Simulation summary

Q: What does harmonic transition-state theory on RPBE//rev-vdW-DF2 give for the reaction RuF* → Ru* + F* on Ru(0001) precovered with 9.8 NH per nm² (1.02 nm² cell) (remark: the barrier may be too high, as the path starts above the reactants' lowest state)?
A: The log10 of the forward rate constant in s⁻¹ (200 °C) is -6.2, the log10 of the forward rate constant in s⁻¹ (300 °C) is -2.9 and the log10 of the forward rate constant in s⁻¹ (400 °C) is -0.6.

Q: What does harmonic transition-state theory on optB88-vdW//rev-vdW-DF2 give for the dissociation of adsorbed CCHCHCHC into adsorbed CHCHC and CHC on the Si-terminated Mo$_{3}$Si(110) surface (remark: the same calculation in rev-vdW-DF2 missed its lab check on barriers)?
A: The log10 of the forward rate constant in s⁻¹ (200 °C) is -0.5, the log10 of the forward rate constant in s⁻¹ (300 °C) is 1.8, the log10 of the forward rate constant in s⁻¹ (400 °C) is 3.4 and the log10 of the backward rate constant in s⁻¹ (300 °C, per site at unit coverages) is 2.1.

Q: What does harmonic transition-state theory on rev-vdW-DF2 give for the reaction Al(C2H5)3* → Al(C2H5)2* + C2H5* on Al/Ni-terminated NiAl(110) precovered with 6.4 Cl per nm² (0.94 nm² cell) (remark: this method missed its lab check on clean surfaces' barriers; the layer rearranges into a higher form than its reference, and a lower one may exist; it may split as it lands; the search may have missed a lower arrangement of the layer; may be too fast, as any rise to the separated fragments isn't counted)?
A: The log10 of the forward rate constant in s⁻¹ (200 °C) is 10.1, the log10 of the forward rate constant in s⁻¹ (300 °C) is 10.3 and the log10 of the forward rate constant in s⁻¹ (400 °C) is 10.5.

Q: What does harmonic transition-state theory on rev-vdW-DF2 give for the reaction BOH* → OH* + B* on Mo(110) (remark: this method missed its lab check on barriers)?
A: The log10 of the forward rate constant in s⁻¹ (200 °C) is -2.4, the log10 of the forward rate constant in s⁻¹ (300 °C) is 0.1, the log10 of the forward rate constant in s⁻¹ (400 °C) is 1.9 and the log10 of the backward rate constant in s⁻¹ (300 °C, per site at unit coverages) is 1.7.

Q: What does harmonic transition-state theory on RPBE//rev-vdW-DF2 give for the surface reaction Mo(HCl)(NH)Cl$_{3}$(ads) → Mo(NH)Cl$_{3}$(ads) + HCl(ads) on Mo/N-terminated β-Mo$_{2}$N(001) (remark: only an estimate, as no saddle converged)?
A: The log10 of the forward rate constant in s⁻¹ (200 °C) is 11.0, the log10 of the forward rate constant in s⁻¹ (300 °C) is 11.4 and the log10 of the forward rate constant in s⁻¹ (400 °C) is 11.6.

Q: What does harmonic transition-state theory on r2SCAN+rVV10//rev-vdW-DF2 give for the reaction Rh(EtCp)(cod)* → Rh(EtCp)* + cod* on Rh(111) (cod: 1,5-cyclooctadiene) (remark: the same calculation in rev-vdW-DF2 missed its lab check on barriers; DFT didn't follow the whole path; the slab's lower magnetic state isn't used)?
A: The log10 of the forward rate constant in s⁻¹ (200 °C) is -2.4, the log10 of the forward rate constant in s⁻¹ (300 °C) is 0.3, the log10 of the forward rate constant in s⁻¹ (400 °C) is 2.3, the log10 of the backward rate constant in s⁻¹ (300 °C, per site at unit coverages) is -14.4 and the log10 of the reaction probability per collision from the gas (300 °C) is -0.4.

Task: estimate the harmonic transition-state theory on rev-vdW-DF2 result for the surface reaction Sc(CH$_{3}$CH(CH$_{2}$)CH$_{3}$)Br$_{2}$(ads) → ScBr$_{2}$(ads) + CH$_{3}$CH(CH$_{2}$)CH$_{3}$(ads) on Al$_{3}$Sc(111) with mixed Al/Sc termination (remark: this method missed its lab check on barriers).
Answer: log10 of the forward rate constant in s⁻¹ (200 °C) 8.4, log10 of the forward rate constant in s⁻¹ (300 °C) 9.1, log10 of the forward rate constant in s⁻¹ (400 °C) 9.5 and log10 of the backward rate constant in s⁻¹ (300 °C, per site at unit coverages) 10.8

Task: estimate the harmonic transition-state theory on r2SCAN+rVV10//rev-vdW-DF2 result for the reaction MoO(OH)Cl2* → MoO2Cl2* + H* on Si-terminated Mo5Si3(110) (remark: the same calculation in rev-vdW-DF2 missed its lab check on barriers; a bond is so stretched that an adsorbate may be little more than its pieces; a lower path, on which other bonds change too, may exist; the barrier may be far too high, as the path may not begin at the reactant's lowest pose).
Answer: log10 of the forward rate constant in s⁻¹ (200 °C) -1.9, log10 of the forward rate constant in s⁻¹ (300 °C) 0.7 and log10 of the forward rate constant in s⁻¹ (400 °C) 2.6

Task: estimate the harmonic transition-state theory on optB88-vdW//rev-vdW-DF2 result for the Al(CH3)Cl2* fragmentation step giving AlCl2* + CH3* on an IrAl(110) slab with an Al/Ir mixed termination (remark: the same calculation in rev-vdW-DF2 missed its lab check on barriers; an earlier saddle may be higher; only an estimate, as no saddle converged).
Answer: log10 of the forward rate constant in s⁻¹ (200 °C) 10.2, log10 of the forward rate constant in s⁻¹ (300 °C) 10.5, log10 of the forward rate constant in s⁻¹ (400 °C) 10.7, log10 of the backward rate constant in s⁻¹ (300 °C, per site at unit coverages) 8.7 and log10 of the reaction probability per collision from the gas (300 °C) 0.0

Q: What does harmonic transition-state theory on rev-vdW-DF2 give for the reaction AlH3(N(CH3)3)* → AlH2(N(CH3)3)* + H* on Al-terminated θ-CuAl2(001) precovered with 15.7 Al per nm² (1.46 nm² cell) (remark: this method missed its lab check on clean surfaces' barriers; may be too fast, as any rise to the separated fragments isn't counted)?
A: The log10 of the forward rate constant in s⁻¹ (200 °C) is 11.6, the log10 of the forward rate constant in s⁻¹ (300 °C) is 11.8, the log10 of the forward rate constant in s⁻¹ (400 °C) is 12.0 and the log10 of the reaction probability per collision from the gas (300 °C) is 0.0.

Task: estimate the harmonic transition-state theory on r2SCAN+rVV10//rev-vdW-DF2 result for the reaction Ti(CH3)(Cp)* → Ti(Cp)* + CH3* on N/Ti-terminated TiN(100) (remark: the same calculation in rev-vdW-DF2 missed its lab check on barriers; the saddle has no imaginary mode on a rigid slab).
Answer: log10 of the forward rate constant in s⁻¹ (200 °C) -0.2, log10 of the forward rate constant in s⁻¹ (300 °C) 2.2, log10 of the forward rate constant in s⁻¹ (400 °C) 3.8 and log10 of the backward rate constant in s⁻¹ (300 °C, per site at unit coverages) 10.1

Q: What does harmonic transition-state theory on r2SCAN+rVV10//rev-vdW-DF2 give for H$_{2}$O(a) + I(a) → HI(a) + OH(a) on tetragonal WSi$_{2}$(112) (Si-terminated) (remark: the same calculation in rev-vdW-DF2 missed its lab check on barriers; a lower minimum lies just before the saddle)?
A: The log10 of the forward rate constant in s⁻¹ (200 °C, per site at unit coverages) is 9.6, the log10 of the forward rate constant in s⁻¹ (300 °C, per site at unit coverages) is 10.1 and the log10 of the forward rate constant in s⁻¹ (400 °C, per site at unit coverages) is 10.4.

Q: What does harmonic transition-state theory on r2SCAN+rVV10//rev-vdW-DF2 give for Al(CH$_{2}$CHCH$_{2}$)Cl* → Al(CH$_{2}$CHCH$_{2}$)* + Cl* on Al/Co-terminated CoAl(110) (remark: the same calculation in rev-vdW-DF2 missed its lab check on barriers; the slab's lower magnetic state isn't used)?
A: The log10 of the forward rate constant in s⁻¹ (200 °C) is 8.5, the log10 of the forward rate constant in s⁻¹ (300 °C) is 9.1, the log10 of the forward rate constant in s⁻¹ (400 °C) is 9.6 and the log10 of the backward rate constant in s⁻¹ (300 °C, per site at unit coverages) is 9.4.

Q: What does harmonic transition-state theory on rev-vdW-DF2 give for SiBr$_{3}$Cl* → SiBr$_{2}$Cl* + Br* on the Si-terminated TaSi$_{2}$(10-12) surface (remark: this method missed its lab check on barriers)?
A: The log10 of the forward rate constant in s⁻¹ (200 °C) is 9.3, the log10 of the forward rate constant in s⁻¹ (300 °C) is 9.9, the log10 of the forward rate constant in s⁻¹ (400 °C) is 10.3, the log10 of the backward rate constant in s⁻¹ (300 °C, per site at unit coverages) is -2.3 and the log10 of the reaction probability per collision from the gas (300 °C) is -3.1.

Task: estimate the harmonic transition-state theory on optB88-vdW//rev-vdW-DF2 result for the reaction Mo((CH3)3CN)2(N(CH3)2)2* → Mo((CH3)3CN)(N(CH3)2)2* + (CH3)3CN* on Si-terminated tetragonal MoSi2(112) precovered with 15.7 Si per nm² (1.65 nm² cell) (remark: the same calculation in rev-vdW-DF2 missed its lab check on clean surfaces' barriers; the surface itself rearranges; the layer rearranges into a lower form than its reference; the search may have missed a lower arrangement of the layer; the layer is metastable; only an estimate, as no saddle converged; may be too fast, as any rise to the separated fragments isn't counted).
Answer: log10 of the forward rate constant in s⁻¹ (200 °C) -1.4, log10 of the forward rate constant in s⁻¹ (300 °C) 0.9, log10 of the forward rate constant in s⁻¹ (400 °C) 2.6 and log10 of the reaction probability per collision from the gas (300 °C) 0.0

Q: What does harmonic transition-state theory on rev-vdW-DF2 give for SiI$_{2}$CH$_{2}$CHCH$_{2}$* → SiICH$_{2}$CHCH$_{2}$* + I* on the Si-terminated CoSi$_{2}$(111) surface (remark: this method missed its lab check on barriers)?
A: The log10 of the forward rate constant in s⁻¹ (200 °C) is 10.6, the log10 of the forward rate constant in s⁻¹ (300 °C) is 10.9, the log10 of the forward rate constant in s⁻¹ (400 °C) is 11.2 and the log10 of the backward rate constant in s⁻¹ (300 °C, per site at unit coverages) is 8.4.

Task: estimate the harmonic transition-state theory on r2SCAN+rVV10//rev-vdW-DF2 result for the reaction Al(C2H5)(Cp)* → Al(Cp)* + C2H5* on Al-terminated γ-TiAl(110) (remark: the same calculation in rev-vdW-DF2 missed its lab check on barriers; the saddle has no imaginary mode on a rigid slab; the slab's lower magnetic state isn't used).
Answer: log10 of the forward rate constant in s⁻¹ (200 °C) 12.1, log10 of the forward rate constant in s⁻¹ (300 °C) 12.2, log10 of the forward rate constant in s⁻¹ (400 °C) 12.3 and log10 of the backward rate constant in s⁻¹ (300 °C, per site at unit coverages) 11.0

Q: What does harmonic transition-state theory on r2SCAN+rVV10//rev-vdW-DF2 give for CH$_{2}$CHCCH* → CH$_{2}$CHCC* + H* on Al/Rh-terminated RhAl(110) (remark: the same calculation in rev-vdW-DF2 missed its lab check on barriers)?
A: The log10 of the forward rate constant in s⁻¹ (200 °C) is 1.8, the log10 of the forward rate constant in s⁻¹ (300 °C) is 4.1, the log10 of the forward rate constant in s⁻¹ (400 °C) is 5.7, the log10 of the backward rate constant in s⁻¹ (300 °C, per site at unit coverages) is 5.3 and the log10 of the reaction probability per collision from the gas (300 °C) is 0.0.

Q: What does harmonic transition-state theory on RPBE//rev-vdW-DF2 give for PH$_{2}$* → PH* + H* on the Si-terminated NiSi$_{2}$(111) surface?
A: The log10 of the forward rate constant in s⁻¹ (200 °C) is 3.3, the log10 of the forward rate constant in s⁻¹ (300 °C) is 4.8, the log10 of the forward rate constant in s⁻¹ (400 °C) is 5.9 and the log10 of the backward rate constant in s⁻¹ (300 °C, per site at unit coverages) is 4.6.

Task: estimate the harmonic transition-state theory on rev-vdW-DF2 result for the reaction CH3NH2* → CH3* + NH2* on Si/Ti-terminated C54-TiSi2(131) (axes a < b < c) (remark: this method missed its lab check on barriers).
Answer: log10 of the forward rate constant in s⁻¹ (200 °C) -6.0, log10 of the forward rate constant in s⁻¹ (300 °C) -2.8, log10 of the forward rate constant in s⁻¹ (400 °C) -0.5, log10 of the backward rate constant in s⁻¹ (300 °C, per site at unit coverages) -6.2 and log10 of the reaction probability per collision from the gas (300 °C) -5.4

Q: What does harmonic transition-state theory on r2SCAN+rVV10//rev-vdW-DF2 give for the reaction CH2C(CH2)NH* → CH2C(CH2)N* + H* on Cu(111) (remark: the same calculation in rev-vdW-DF2 missed its lab check on barriers)?
A: The log10 of the forward rate constant in s⁻¹ (200 °C) is -2.9, the log10 of the forward rate constant in s⁻¹ (300 °C) is -0.1, the log10 of the forward rate constant in s⁻¹ (400 °C) is 1.9 and the log10 of the backward rate constant in s⁻¹ (300 °C, per site at unit coverages) is 3.8.

Q: What does harmonic transition-state theory on RPBE//rev-vdW-DF2 give for CCHNCC* dissociation into CCHNC* and C* on Ni(111)?
A: The log10 of the forward rate constant in s⁻¹ (200 °C) is -2.1, the log10 of the forward rate constant in s⁻¹ (300 °C) is 0.4, the log10 of the forward rate constant in s⁻¹ (400 °C) is 2.3 and the log10 of the backward rate constant in s⁻¹ (300 °C, per site at unit coverages) is 4.4.

Task: estimate the harmonic transition-state theory on optB88-vdW//rev-vdW-DF2 result for the decomposition of surface-bound CH$_{3}$CH$_{2}$CH$_{2}$C to surface-bound CH$_{2}$CH$_{2}$CH$_{2}$C and hydrogen adatom on Ir(211) (remark: the same calculation in rev-vdW-DF2 missed its lab check on barriers).
Answer: log10 of the forward rate constant in s⁻¹ (200 °C) 9.1, log10 of the forward rate constant in s⁻¹ (300 °C) 9.6, log10 of the forward rate constant in s⁻¹ (400 °C) 10.0 and log10 of the backward rate constant in s⁻¹ (300 °C, per site at unit coverages) 4.7

Task: estimate the harmonic transition-state theory on optB88-vdW//rev-vdW-DF2 result for the reaction H2* + F* → HF* + H* on Si-terminated MnP-type RhSi(011) (axes b < a < c) (remark: the same calculation in rev-vdW-DF2 missed its lab check on barriers; a lower path, on which other bonds change too, may exist).
Answer: log10 of the forward rate constant in s⁻¹ (200 °C, per site at unit coverages) -7.0, log10 of the forward rate constant in s⁻¹ (300 °C, per site at unit coverages) -4.2, log10 of the forward rate constant in s⁻¹ (400 °C, per site at unit coverages) -2.2 and log10 of the backward rate constant in s⁻¹ (300 °C, per site at unit coverages) 7.8